| compound | space group | system | functional | mean electron mass [m_e] |
|---|---|---|---|---|
| Na₃Ag₂F₅ (sodium silver fluoride) | R3̄m | - | revPBE+D3(BJ) | 0.70 |
| CdHgIn₂Al₂O₈ | Pm | under biaxial strain of -0.8% in the (001) plane | PBE | 0.19 |